Zn3AsBr2Cl (Pm, no. 6) / DFT (PBEsol) / hole effective mass (harmonic mean over directions) 0.278 mₑ / G_VRH 12.17 GPa / isotropic Young's modulus in the Voigt–Reuss–Hill (VRH) scheme 31.09 GPa / Γ-point frequency of the computational cell's topmost phonon branch 297.1 cm^-1 / excess enthalpy over a mechanical mixture of Pm Zn3AsCl3 and Pm Zn3AsBr3 -4.645 meV per atom / Poisson's ratio (Hill) 0.278
ordered Mg0.2Zn0.8S0.2Se0.8 (I-4m2, no. 119), ε_[001] = +2%, uniaxial / DFT (PBEsol) / calculated smallest direct gap 1.505 eV